DFT results

* Ag3CdNiSe4 (P-43m, no. 215), opposite spins on successive (001) layers: DFT (PBE) (remark: doubtful) energy with respect to the ferromagnetically initialized state 12.27 meV per Ni atom
* Ni (Fm-3m, no. 225), spin-restricted: DFT (PBE) (remark: doubtful: it includes the strain energy of another functional's geometry) energy with respect to the ferromagnetically initialized state 57.72 meV per Ni atom
* monoclinic NiWO4, spin-restricted: PBE+U (remark: doubtful: it includes the strain energy of another functional's geometry) energy with respect to the ferromagnetically initialized state 2343 meV per Ni atom
* Ni2SiO4 spinel, spin-restricted: r2SCAN meta-GGA (remark: doubtful: it includes the strain energy of another functional's geometry) energy with respect to the ferromagnetically initialized state 1580 meV per Ni atom
* BiNiO3 (R3c), no spin: DFT (PBE) energy with respect to the ferromagnetically initialized state 16.85 meV per Ni atom